DFT results

## In3MgPd(011) surface (P2_1/c, No. 14)
r2SCAN+rVV10 results
surface energy: 0.8 J/m²

## V4O7 (P-1), (011) surface
r2SCAN results
surface energy: 1.1 J/m²